Simulation summary

DFT (r2SCAN) predicts that a Ga_Al center in InAl3P4 in P-43m (atomically ordered alloy) has a Bader charge on Ga for defect charge state q = 0 of 0.93 e.